First-principles data

GeSi2O6 (C2), +4.5% shear strain between [100] and [010] by GLLB-SC → average electron effective mass 0.60 m_0
Ge5Si9 (Imm2) by DFT (PBEsol) (remark: doubtful: the gap is so narrow that the bands may be inverted) → average electron effective mass 0.30 m_0
BaSrHf2O6 (P4/mmm) by DFT (PBEsol) → average electron effective mass 0.46 m_0
ordered In0.2Ga0.8P0.6As0.4 (R3m), -1% biaxial strain in the (10-10) plane by DFT (PBEsol) → average electron effective mass 0.14 m_0
Ta2O5 (Cmmm), +0.8% uniaxial strain along [100] by GLLB-SC (remark: doubtful) → average electron effective mass 0.54 m_0
WMoTe4 (P-6m2) by rev-vdW-DF2 → average electron effective mass 0.46 m_0
titanium dioxide (P3_221), on the lattice of SnO2 by DFT (PBEsol) → average electron effective mass 1.53 m_0 [experimental value: unstrained TiO2 (anatase, I41/amd): electron mass 1 m_e (approximate)]
HfSnSi2O8 (I-4m2) by MS2 → average electron effective mass 0.41 m_0